YNbSi in I4/mmm, (001) surface, 15.5 Å film by BEEF-vdW → calculated electronic band gap 0.00 eV
Sc4Pd2CuGa in R-3m, Al replacing Ga (Al_Ga), 1 in 4 by PET-MAD-S 1.6 (machine-learned potential) → substitution energy 0.28 eV
PtNi3Ge2 in P4mm by DFT (r2SCAN) → unit-cell edge length a 3.575 angstrom, c 6.074 angstrom
NiAg3Cu2Al8 in Pm by SevenNet-0 (machine-learned potential) (remark: doubtful: it relaxed to a cell whose proportions differ from the given one's by over 8%) → mean atomic volume 15.7 Å3/atom
Ba4SrAu5(110) slab in P4/mmm, 11.0 Å film by r2SCAN+rVV10 → DOS near EF (about ±0.2 eV) 0.879 states/eV per atom
ZrReS4 in C2/m, sheet, 2 layers by r2SCAN+rVV10 → IP 5.94 eV
LaCrS3 in Pnma, (001) surface, 13.0 Å film by hybrid DFT (HSE06) → net magnetization 0.60 Bohr magnetons per atom
Pb3SnSe2Te2 in P4mm, Li substituting for Sn, 1 in 4 by SOGGA (remark: doubtful: it includes the strain energy of another functional's geometry) → substitution energy -0.68 eV
Ba3AlO5 in I4/mcm by DFT (r2SCAN) → unit-cell edge length a 7.221 angstrom, c 11.68 angstrom
LuMn4Al8 in C2/m, Ni replacing Al (Ni_Al) (14-fold site), 1 in 16 by DFT (r2SCAN) → substitution energy 0.79 eV
VMnRuZn in F-43m, Hg replacing Zn (Hg_Zn), 1 in 8 by DFT-PBEsol (remark: doubtful) → substitution energy 1.48 eV
Ti2TaSi6 in C222, Nb substituting for Ta, 1 in 4 by SevenNet-l3i5 (machine-learned potential) → substitution energy -0.26 eV